Computed values

tetragonal Al3AgP2Se2 (P-4m2) / HSE06 / calculated smallest direct gap: 2.243 eV
monoclinic I2Br (C2) / HSE06+D3 (remark: doubtful: it relaxed to a cell whose proportions differ from the given one's by over 8%) / calculated smallest direct gap: 2.556 eV / hole mass (harmonic mean over directions): 1.517 m_e
rhombohedral ordered PbCdS0.5Se1.5 (R3m) / LDA+U / calculated smallest direct gap: 1.163 eV
HP1-silicon disulfide, [001] axis strained uniaxially by -1.2% / GLLB-SC / calculated smallest direct gap: 5.648 eV